First-principles data

| Formula | Space group | Case | Theory | Distance between O and its nearest neighbor Se in the 0 charge state [Å] |
|---|---|---|---|---|
| rock-salt PbSe | No. 225 | interstitial oxygen atom | r²SCAN+rVV10 | 1.83 |